Calculated properties

Compound; Symmetry; Case; Theory; Result
Cr3CoTe8; C2/m; sheet, 1 layer; r2SCAN+rVV10; "average nearest-neighbor distance 2.632 angstrom; thickness between the outermost atoms 3.386 angstrom; unit-cell edge length a 7.286 angstrom"
TaRh7; Fm-3m; Ir_Rh defect (next to 12 Rh), 1 of 28 replaced; r2SCAN; "unit-cell edge length a 7.671 angstrom; mean dopant–neighbour distance over the 12 closest atoms 2.702 angstrom; volumetric strain based on volume per atom 0.064 %"
Cr2AlInSe6; Cm; -; r2SCAN+rVV10; "theoretical density 5.157 g cm⁻³; average nearest-neighbor distance 2.481 angstrom; unit-cell edge length a 19.18 angstrom; unit cell dimension b 3.845 angstrom; unit-cell parameter c 6.286 angstrom; lattice angle β of the conventional cell 91.26 deg"
YPdGa; Pnma; (001) slab, d_slab = 15.0 Å; SOGGA; E_vac − EF 3.14 eV
AuAgCuIn3; C2/m; -; vdW-DF-cx; computed band-gap energy 0.00 eV
LiLuPtGe; F-43m; -; ωB97X; computed band-gap energy 4.64 eV
SrLaIr2Ga2; P-3m1; Ru substituting for Ir, 1 in 8; r2SCAN; substitutional energy 1.11 eV
In4Ga3As3Sb4; P1; Zn_In defect (site 1 of 4), 1 of 8 replaced; r2SCAN; "unit-cell edge length a 4.297 angstrom; unit cell dimension b 9.803 angstrom; unit-cell parameter c 10.66 angstrom; mean dopant–neighbour distance over the 4 closest atoms 2.562 angstrom; volumetric strain based on volume per atom -1.915 %"